Computed values

At the binary-encounter-Bethe (BEB) theory on G0W0 levels//ωB97X-D3(BJ) level, gaseous PH2(SMe) (name: (methanethiolato)phosphine) (remark: not checked against measurements) shows an electron collisional ionisation rate coefficient in a Maxwellian plasma with kT_e = 2 eV of 4.5e-16 m³/s, an electron collisional ionisation rate coefficient in a Maxwellian plasma with kT_e = 3 eV of 3.3e-15 m³/s, an electron collisional ionisation rate coefficient in a Maxwellian plasma with kT_e = 5 eV of 2e-14 m³/s and an electron collisional ionisation rate coefficient in a Maxwellian plasma with kT_e = 10 eV of 9.3e-14 m³/s.
At the binary-encounter-Bethe (BEB) theory on G0W0 levels//ωB97X-D3(BJ) level, gaseous Al(OMe) (name: methoxoaluminium) (remark: not checked against measurements) shows an electron collisional ionisation rate coefficient in a Maxwellian plasma with kT_e = 2 eV of 4.9e-16 m³/s, an electron collisional ionisation rate coefficient in a Maxwellian plasma with kT_e = 3 eV of 3.1e-15 m³/s, an electron collisional ionisation rate coefficient in a Maxwellian plasma with kT_e = 5 eV of 1.6e-14 m³/s and an electron collisional ionisation rate coefficient in a Maxwellian plasma with kT_e = 10 eV of 7e-14 m³/s.
According to binary-encounter-Bethe (BEB) theory on G0W0 levels//ωB97X-D3(BJ), gaseous In(OAc) (name: (acetato)indium) (remark: not checked against measurements) has an electron collisional ionisation rate coefficient in a Maxwellian plasma with kT_e = 2 eV of 3.4e-16 m³/s, an electron collisional ionisation rate coefficient in a Maxwellian plasma with kT_e = 3 eV of 2.5e-15 m³/s, an electron collisional ionisation rate coefficient in a Maxwellian plasma with kT_e = 5 eV of 1.6e-14 m³/s and an electron collisional ionisation rate coefficient in a Maxwellian plasma with kT_e = 10 eV of 8.1e-14 m³/s.
At the binary-encounter-Bethe (BEB) theory on G0W0 levels//ωB97X-D3(BJ) level, gaseous ZnEt2(py) (name: diethyl(pyridine)zinc) (remark: not checked against measurements) shows an electron collisional ionisation rate coefficient in a Maxwellian plasma with kT_e = 2 eV of 9.7e-16 m³/s, an electron collisional ionisation rate coefficient in a Maxwellian plasma with kT_e = 3 eV of 6.7e-15 m³/s, an electron collisional ionisation rate coefficient in a Maxwellian plasma with kT_e = 5 eV of 4e-14 m³/s and an electron collisional ionisation rate coefficient in a Maxwellian plasma with kT_e = 10 eV of 2e-13 m³/s.
At the binary-encounter-Bethe (BEB) theory on G0W0 levels//ωB97X-D3(BJ) level, gaseous TiCl(OMe)3 (name: chlorotrimethoxotitanium) (remark: not checked against measurements) shows an electron collisional ionisation rate coefficient in a Maxwellian plasma with kT_e = 2 eV of 4e-16 m³/s, an electron collisional ionisation rate coefficient in a Maxwellian plasma with kT_e = 3 eV of 3.7e-15 m³/s, an electron collisional ionisation rate coefficient in a Maxwellian plasma with kT_e = 5 eV of 2.6e-14 m³/s and an electron collisional ionisation rate coefficient in a Maxwellian plasma with kT_e = 10 eV of 1.4e-13 m³/s.
At the binary-encounter-Bethe (BEB) theory on G0W0 levels//ωB97X-D3(BJ) level, gaseous RuCp(SiH3)(CO)2 (name: dicarbonyl(cyclopentadienyl)(silyl)ruthenium) (remark: not checked against measurements) shows an electron collisional ionisation rate coefficient in a Maxwellian plasma with kT_e = 2 eV of 9.6e-16 m³/s, an electron collisional ionisation rate coefficient in a Maxwellian plasma with kT_e = 3 eV of 6.8e-15 m³/s, an electron collisional ionisation rate coefficient in a Maxwellian plasma with kT_e = 5 eV of 4e-14 m³/s and an electron collisional ionisation rate coefficient in a Maxwellian plasma with kT_e = 10 eV of 2e-13 m³/s.
According to binary-encounter-Bethe (BEB) theory on G0W0 levels//ωB97X-D3(BJ), gaseous SnCl3(NSi2H6) (name: trichloro(disilylamido)tin) (remark: not checked against measurements) has an electron collisional ionisation rate coefficient in a Maxwellian plasma with kT_e = 2 eV of 3.9e-16 m³/s, an electron collisional ionisation rate coefficient in a Maxwellian plasma with kT_e = 3 eV of 4e-15 m³/s, an electron collisional ionisation rate coefficient in a Maxwellian plasma with kT_e = 5 eV of 3e-14 m³/s and an electron collisional ionisation rate coefficient in a Maxwellian plasma with kT_e = 10 eV of 1.7e-13 m³/s.
According to binary-encounter-Bethe (BEB) theory on G0W0 levels//ωB97X-D3(BJ), gaseous AsMe2(NHMe) (name: dimethyl(methylamino)arsine) (remark: not checked against measurements) has an electron collisional ionisation rate coefficient in a Maxwellian plasma with kT_e = 2 eV of 6.1e-16 m³/s, an electron collisional ionisation rate coefficient in a Maxwellian plasma with kT_e = 3 eV of 4.2e-15 m³/s, an electron collisional ionisation rate coefficient in a Maxwellian plasma with kT_e = 5 eV of 2.5e-14 m³/s and an electron collisional ionisation rate coefficient in a Maxwellian plasma with kT_e = 10 eV of 1.2e-13 m³/s.
According to binary-encounter-Bethe (BEB) theory on G0W0 levels//ωB97X-D3(BJ), gaseous RuClBr2 (name: dibromochlororuthenium) (remark: not checked against measurements) has an electron collisional ionisation rate coefficient in a Maxwellian plasma with kT_e = 2 eV of 5.1e-16 m³/s, an electron collisional ionisation rate coefficient in a Maxwellian plasma with kT_e = 3 eV of 4.3e-15 m³/s, an electron collisional ionisation rate coefficient in a Maxwellian plasma with kT_e = 5 eV of 2.7e-14 m³/s and an electron collisional ionisation rate coefficient in a Maxwellian plasma with kT_e = 10 eV of 1.3e-13 m³/s.
At the binary-encounter-Bethe (BEB) theory on G0W0 levels//ωB97X-D3(BJ) level, gaseous Mo(NtBu)H2 (name: (tert-butylimido)dihydridomolybdenum) (remark: not checked against measurements) shows an electron collisional ionisation rate coefficient in a Maxwellian plasma with kT_e = 2 eV of 7.2e-16 m³/s, an electron collisional ionisation rate coefficient in a Maxwellian plasma with kT_e = 3 eV of 5.2e-15 m³/s, an electron collisional ionisation rate coefficient in a Maxwellian plasma with kT_e = 5 eV of 3.1e-14 m³/s and an electron collisional ionisation rate coefficient in a Maxwellian plasma with kT_e = 10 eV of 1.5e-13 m³/s.
According to binary-encounter-Bethe (BEB) theory on Hartree-Fock orbitals with an ωB97M-V threshold, gaseous GaMe2(iPr-amd) (name: (N,N'-diisopropylacetamidinato)dimethylgallium) (remark: not checked against measurements) has an electron collisional ionisation rate coefficient in a Maxwellian plasma with kT_e = 2 eV of 8.7e-16 m³/s, an electron collisional ionisation rate coefficient in a Maxwellian plasma with kT_e = 3 eV of 6.2e-15 m³/s, an electron collisional ionisation rate coefficient in a Maxwellian plasma with kT_e = 5 eV of 4e-14 m³/s and an electron collisional ionisation rate coefficient in a Maxwellian plasma with kT_e = 10 eV of 2.1e-13 m³/s.
According to binary-encounter-Bethe (BEB) theory on G0W0 levels//ωB97X-D3(BJ), gaseous AlMe(NMe2) (name: (dimethylamido)(methyl)aluminium) (remark: not checked against measurements) has an electron collisional ionisation rate coefficient in a Maxwellian plasma with kT_e = 2 eV of 8.8e-16 m³/s, an electron collisional ionisation rate coefficient in a Maxwellian plasma with kT_e = 3 eV of 5.2e-15 m³/s, an electron collisional ionisation rate coefficient in a Maxwellian plasma with kT_e = 5 eV of 2.7e-14 m³/s and an electron collisional ionisation rate coefficient in a Maxwellian plasma with kT_e = 10 eV of 1.2e-13 m³/s.